## extra H atom at an interstitial site near the amorphous HfO2/amorphous Al2O3 interface, 0.8 Å from interface 2 in a-Al2O3, bonded to 1 O for q = +1 and to 2 Hf for q = -1
r²SCAN results
remark: one site in one model; the H stays a proton, with its electrons on the stack's own atoms; not converged with the cell's size; a charge may be bound only by the small cell; its depth differs with its charge; the same calculation in HSE06 missed its lab check
effective electron correlation energy, U_eff, of the defect in charge state 0: -3.15 eV

## Si substituting for C close to the interface of SiO2 with the polar 4H-SiC surfaces, interface 1: SiO2 on Si-face 4H-SiC(0001), depth in SiC: 3.8 Å, nearest neighbors of site: 4 Si
TASK results
remark: one site in one model; the same calculation in HSE06 missed its lab check
effective electron correlation energy, U_eff, of the defect in charge state +1: 0.44 eV